Simulation summary

Compound, Case, Theory, Remark, Result
the aqueous reaction HF + [SiF3(SiH2BH3)]⁻ → SiF4 + [SiH3(BH3)]⁻, "undissociated molecules at 1 mol/L in pure water, no explicit solvent", r²SCAN-D4/SMD//B3LYP-D4, checked against only a few measurements; the continuum hydrates HF too weakly; continuum solvation is poor at so high a charge, Gibbs energy of reaction at 25 °C -109.7 kJ/mol
aqueous reaction H7FO6Si5 (SMILES F[Si]12O[SiH2]O[SiH](O[SiH2]O1)O[SiH2]O2) + H3PO4 → H10FO10PSi5 (SMILES O=P(O)(O)O[Si]1(F)O[SiH2]O[SiH](O[SiH2]O)O[SiH2]O1), "undissociated molecules at 1 mol/L in pure water, no explicit solvent", ωB97M-V/SMD//B3LYP-D4, checked against only a few measurements, Gibbs energy of reaction at 25 °C 16.5 kJ/mol; electronic energy of reaction -38.3 kJ/mol
solution-phase reaction H2O2 + Sc(OH)2(NHScCl2(H2O))(H2O) → ScCl2(OOH)(H2O) + Sc(OH)2(NH2)(H2O) (H2O solvent), "undissociated molecules at 1 mol/L in pure water, no explicit solvent", ωB97M-V/C-PCM//B3LYP-D4, checked against only a few measurements, Gibbs energy of reaction at 25 °C -59.6 kJ/mol
the aqueous reaction H2O2 + Zr(OH)3(OZrF2(OH)) → ZrF2(OH)(OOH) + Zr(OH)4, "undissociated molecules at 1 mol/L in pure water, no explicit solvent", ωB97M-V/SMD//B3LYP-D4, checked against only a few measurements, Gibbs energy of reaction at 25 °C 2.7 kJ/mol; electronic energy of reaction 22.3 kJ/mol
formation of [BH4]⁻ and SiF3(OH) from [SiF3(BH3)]⁻ and H2O in aqueous solution, "undissociated molecules at 1 mol/L in pure water, no explicit solvent", ωB97M-V/C-PCM//B3LYP-D4, checked against only a few measurements, Gibbs energy of reaction at 25 °C -45.7 kJ/mol
aqueous reaction with reactants HF and Sn(OH)(OSnOH) and products SnF(OH) and Sn(OH)2, "undissociated molecules at 1 mol/L in pure water, no explicit solvent", PBE0-D3(BJ)/SMD//B3LYP-D4, checked against only a few measurements; the continuum hydrates HF too weakly, Gibbs energy of reaction at 25 °C -52.0 kJ/mol
aqueous reaction with reactants HBr and Al(OH)2(AsH2)(H2O) and products AsH3 and AlBr(OH)2(H2O), "undissociated molecules at 1 mol/L in pure water, no explicit solvent", r²SCAN-D4/SMD//B3LYP-D4, checked against only a few measurements, Gibbs energy of reaction at 25 °C -121.2 kJ/mol
solution-phase reaction H2O + In(OH)2(NHInF2(H2O))(H2O) → In(OH)2(NH2)(H2O) + InF2(OH)(H2O) (H2O solvent), "undissociated molecules at 1 mol/L in pure water, no explicit solvent", r²SCAN-D4/SMD//B3LYP-D4, checked against only a few measurements, Gibbs energy of reaction at 25 °C 12.3 kJ/mol
step Si(NH2)3(OSi(OH)3) + H2O → Si(OH)(NH2)3 + Si(OH)4 in aqueous medium, "undissociated molecules at 1 mol/L in pure water, no explicit solvent", DLPNO-CCSD(T)/CBS//B3LYP-D4 plus ωB97M-V/SMD solvation, checked against only a few measurements, Gibbs energy of reaction at 25 °C 6.3 kJ/mol
the aqueous reaction H2O + Si(OH)2(OSiH3)(CH2CH2CF3) → SiH3(OH) + Si(OH)3(CH2CH2CF3), "undissociated molecules at 1 mol/L in pure water, no explicit solvent", PBE0-D3(BJ)/SMD//B3LYP-D4, checked against only a few measurements, Gibbs energy of reaction at 25 °C 8.1 kJ/mol
aqueous reaction H2O + H16Ge10O (SMILES [OH][Ge]12[GeH2][GeH]3[GeH2][GeH]([GeH2][GeH]([GeH2]3)[GeH2]1)[GeH2]2) → H18Ge10O2 (SMILES [OH][Ge]1([OH])[GeH2][GeH]2[GeH2][GeH]([GeH3])[GeH2][GeH]([GeH2]2)[GeH2]1), "undissociated molecules at 1 mol/L in pure water, no explicit solvent", r²SCAN-D4/SMD//B3LYP-D4, checked against only a few measurements, Gibbs energy of reaction at 25 °C 25.7 kJ/mol